Computed values

Formula, Symmetry, Case, Theory, Result
Ca2SnPbAsP, P4mm, -, HISS, calculated band gap Eg 0.00 eV
Al2NP, R3m, at 6 GPa, TM, calculated band gap Eg 0.00 eV
PtNb2S4Se2, C2/m, under biaxial strain of -2.4% in the (010) plane, rVV10, calculated band gap Eg 0.00 eV
In4AlN4As, I-4m2, -, MACE-MPA-0 (machine-learned potential), incompressibility 101 GPa